With r2SCAN+rVV10, we obtain for Se4 Te1 Ti1 (C2/m) a field gradient Vzz (Ti) of -1.24 ×10²¹ V/m², a field gradient's asymmetry (Ti) of 0.56, a quadrupole coupling size (Ti) of 7.40 MHz, a highest NQR line (Ti) of 1.53 MHz, a field gradient Vzz (Te) of 7.15 ×10²¹ V/m² and a field gradient's asymmetry (Te) of 0.02.

Calculations on Ca1 Y5 Zn6 (Cmmm) with r2SCAN (remark: metallic, and in good metals electrons carry most of the heat) yield a bulk over shear modulus of 1.67, a longitudinal sound speed of 4.52 km/s, a transverse sound speed of 2.61 km/s, a mean sound speed of 2.89 km/s, a Debye temperature of 304 K and a minimum lattice thermal conductivity of 0.67 W/(m K).

With r2SCAN, we obtain for B6 O1 (Cmcm) a shear modulus of 222 GPa, a Young's modulus of 506 GPa, a Poisson ratio of 0.14, a density of 2.63 g/cm³, a hydrostatic bulk modulus of 233 GPa and a universal anisotropy index of 0.07. Experiment gives B6 O1 (R-3m) a shear modulus of 203 GPa (ceramic, 298 K, with <1% boron, extrapolated to zero porosity), a Young's modulus of 470 GPa (ceramic, 298 K, with <1% boron, extrapolated to zero porosity), a density of 2.601 g/cm³ and a bulk modulus of 228 GPa.

With HSE06, we obtain for BaReO4Cl (Pmn21) a calculated band gap of 4.77 eV.

With r2SCAN, we obtain for Ag2 Au1 F1 (P4/mmm) a volume of 15.3 Å³ per atom.

Calculations on Cd1 Cl6 Zn2 (C2/c) with r2SCAN+rVV10 yield a mean Bader basin volume (Cd) of 16.7 Å³, a mean Bader basin volume (Zn) of 12.2 Å³ and a mean Bader basin volume (Cl) of 30.6 Å³.

Calculations on Cr1 Ge1 Mo2 (P4_2/mmc) with r2SCAN yield a unscreened plasma energy of free electrons of 4.36 eV, a lowest plasmon of 21.85 eV, a sunlight absorbed by an opaque piece of 39 %, a daylight through a 10 nm film of 15 %, a width of hyperbolic range of 0.00 eV and a mean interband ε2 from 800 to 2500 nm of 47.

With r2SCAN, we obtain for Co1 Pt2 Sc8 (C2/m) a mean Bader basin volume (Sc) of 13.4 Å³, a mean Bader basin volume (Co) of 37.8 Å³ and a mean Bader basin volume (Pt) of 38.8 Å³.